Simulation summary

compound, system, theory, remark, d(Ir–O) at the transition state for the bond being cleaved [Å], "absolute value of the transition-state imaginary frequency, frozen slab [cm⁻¹]", transition-state net Bader charge of the adsorbate [e], ZPE difference between transition state and initial state [eV]
reaction Ir(C2H4)2(acac)* → Ir(C2H4)2* + acac* on Ir(211) precovered with 1.6 acac per nm², "1.82 nm² cell, acac: acetylacetonate", rev-vdW-DF2, "the layer has a lower arrangement that the search missed; the layer rearranges into a higher form than its reference, and a lower one may exist; the search may have missed a lower arrangement of the layer; DFT didn't follow the whole path", 2.25, 78, -0.17, -0.04